Within r²SCAN+rVV10, LaHTe (P63/mmc) is found to have a ΔE_f of -1.5 eV atom⁻¹.